Computed values

We ran rev-vdW-DF2 on the reaction Ir(Me-amd)(CO)2* → Ir(CO)2* + Me-amd* on Ir(111) precovered with 23.0 B per nm² (1.61 nm² cell, Me-amd: N,N'-dimethylacetamidinate) (remark: the layer has a lower arrangement that the search missed; the barrier may be far too high, as the path may not begin at the reactant's lowest pose; the search may have missed a lower arrangement of the layer; DFT didn't follow the whole path) and found that its d(Ir–N) at the transition state for the bond being cleaved is 2.19 Å, its magnitude of the imaginary vibrational wavenumber at the saddle point, slab kept rigid is 65 cm-1, its net Bader charge of the adsorbate at the transition state is -0.14 e and its ΔZPE‡ (forward) is -0.06 eV.